| formula | system | theory | remark | formation energy relative to monoclinic P21/c bulk and gas-phase H₂O at 0 K [meV per cation] |
|---|---|---|---|---|
| freestanding (1̄11)-oriented monoclinic HfO₂ (P21/c) thin film with a thickness of 6 cation layers | with 2 H2O taken up on each face per 44 Å² cell | one-shot HSE06 on r2SCAN+rVV10 orbitals and geometries | not checked against measurements | 51.3 |